Q: What does r²SCAN give for NbWSi in P-62m (remark: doubtful)?
A: The near-Fermi-level density of states (DOS, window half-width ≈ 0.2 eV) is 0.321 states/eV per atom.

Q: What does LDA give for Ti5NiBSi2 in Amm2 (+2% biaxial strain in the (001) plane)?
A: The near-Fermi-level density of states (DOS, window half-width ≈ 0.2 eV) is 0.952 states/eV per atom.

Q: What does GGA-PBE give for Sn₂Ba₂Se₃Te₃ in P-6m2, No. 187?
A: The near-Fermi-level density of states (DOS, window half-width ≈ 0.2 eV) is 0.391 states/eV per atom.

Task: estimate the r²SCAN result for Mo₃W₂Ta₂ in C2/m, No. 12 ((001)-plane biaxial strain: -1.6%).
Answer: near-Fermi-level density of states (DOS, window half-width ≈ 0.2 eV) 0.431 states/eV per atom, E(ε) − E(0) 9.676 meV/atom and average in-plane stress (σxx + σyy)/2 (tensile > 0) -5.655 GPa

Task: estimate the revPBE result for NbTiGe₂Si₂ in F222, No. 22 (under uniaxial strain of -1% in the [010] direction).
Answer: near-Fermi-level density of states (DOS, window half-width ≈ 0.2 eV) 0.267 states/eV per atom

Task: estimate the LDA result for RuNi2Si6 in P-3m1 (+0.8% biaxial strain in the (0001) plane).
Answer: near-Fermi-level density of states (DOS, window half-width ≈ 0.2 eV) 0.263 states/eV per atom

Q: What does vdW-DF-C09 give for PtIr₇ in Cmmm, No. 65 ((010)-plane biaxial strain: +1.2%)?
A: The near-Fermi-level density of states (DOS, window half-width ≈ 0.2 eV) is 1.036 states/eV per atom, the E(ε) − E(0) is 7.497 meV/atom and the average in-plane stress (σxx + σyy)/2 (tensile > 0) is 6.567 GPa.

Q: What does GGA-PBE give for Sr2HfNbO6 in P4/mmm?
A: The near-Fermi-level density of states (DOS, window half-width ≈ 0.2 eV) is 0.232 states/eV per atom.

Task: estimate the AM05 result for Pt2NiPdGe2Si2 in Pm (+2.25% shear strain between [100] and [001]).
Answer: near-Fermi-level density of states (DOS, window half-width ≈ 0.2 eV) 0.292 states/eV per atom

Task: estimate the GGA-PBE result for NiPtCo₂Si₄ in Pm, No. 6 ((001)-plane biaxial strain: -3%).
Answer: near-Fermi-level density of states (DOS, window half-width ≈ 0.2 eV) 0.250 states/eV per atom

Task: estimate the GGA-PBE result for NbRuPb₂O₆ in P4/mmm, No. 123 ((001)-plane biaxial strain: +1%).
Answer: near-Fermi-level density of states (DOS, window half-width ≈ 0.2 eV) 0.294 states/eV per atom, spin polarization ratio near the Fermi energy -52.72 %, highest spin moment of any atom 0.835 μB, E(ε) − E(0) 2.587 meV/atom and average in-plane stress (σxx + σyy)/2 (tensile > 0) 3.403 GPa

Q: What does LDA give for Hg₂BaCTe in P3m1, No. 156?
A: The near-Fermi-level density of states (DOS, window half-width ≈ 0.2 eV) is 0.043 states/eV per atom.

Task: estimate the LDA result for Bi₂MnP₂I₂ in R-3m, No. 166 (-1.5% biaxial (0001) strain at constant perpendicular cell length) (remark: doubtful).
Answer: near-Fermi-level density of states (DOS, window half-width ≈ 0.2 eV) 0.400 states/eV per atom and spin polarization ratio near the Fermi energy -12.63 %

Task: estimate the LDA (VWN) result for α′-FeCo (P = 3 GPa).
Answer: near-Fermi-level density of states (DOS, window half-width ≈ 0.2 eV) 0.821 states/eV per atom, spin polarization ratio near the Fermi energy -67.43 % and highest spin moment of any atom 2.642 μB
Experimentally, FeCo (Pm-3m) at ambient pressure has an ordered moment of 2.9 μB (for Fe).

Q: What does LDA (VWN) give for LaCoO₃ (lanthanum cobaltate) in R-3c, No. 167 (remark: doubtful)?
A: The near-Fermi-level density of states (DOS, window half-width ≈ 0.2 eV) is 0.574 states/eV per atom.

Q: What does WC give for Fe₂C (diiron carbide) in Pnnm, No. 58 (ferromagnetic configuration)?
A: The near-Fermi-level density of states (DOS, window half-width ≈ 0.2 eV) is 0.812 states/eV per atom, the spin polarization ratio near the Fermi energy is -50.40 % and the highest spin moment of any atom is 1.520 μB.